Computed values

HSE gives K3Ce2USe6 [C2/m] a calculated energy band gap of 1.20 eV.
r²SCAN gives intermetallic Ba₂Cu [C2/m, monoclinic] a calculated energy band gap of 0.00 eV.
HSE gives ordered Hf₀.₅Zr₀.₅O₂ [P2₁/c, monoclinic] a calculated energy band gap of 5.37 eV.
r²SCAN predicts that strontium silver aluminum fluoride (SrAgAlF₆) [P3̄1c, trigonal] has a calculated energy band gap of 3.51 eV.
r²SCAN+rVV10 gives Fr4NaCl5 [R-3m] a calculated energy band gap of 4.66 eV.
r²SCAN gives cerium thorium oxide (Ce₄ThO₁₀) [I4/m, tetragonal] a calculated energy band gap of 2.19 eV.
r²SCAN+rVV10 predicts that RbAuTe2 [P4/mbm] has a calculated energy band gap of 0.96 eV.
HSE predicts that Cl₁₂Cs₄FeSb [P4/mmm, tetragonal] has a calculated energy band gap of 1.77 eV.
HSE gives Ce2Th2Te7 [Cm] a calculated energy band gap of 0.07 eV.
HSE predicts that mercury rhodium vanadium sulfide (Hg₂RhV₂S₆) [C2/m, monoclinic] has a calculated energy band gap of 0.00 eV.
HSE gives strontium calcium manganese oxide (Sr₂Ca₆Mn₈O₂₃) [Pmm2, orthorhombic] a calculated energy band gap of 0.00 eV.
HSE gives cesium silver technetium bromide (CsAgTcBr₆) [P312, trigonal] a calculated energy band gap of 2.21 eV.